Formula  Space group  Theory  Result
PtPd2Cd  P4/mmm, tetragonal  r2SCAN  crystallographic density D_x 13.49 g/cm^3; ⟨d_NN⟩ 2.806 Å; unit cell dimension a 4.074 Å; lattice parameter c 3.858 Å; Cd-site bond length averaged over the 12 nearest neighbours 2.831 Å
SnGe2SiO8  Cmmm  r2SCAN  hole conductivity effective mass (directional harmonic mean) 1.422 mₑ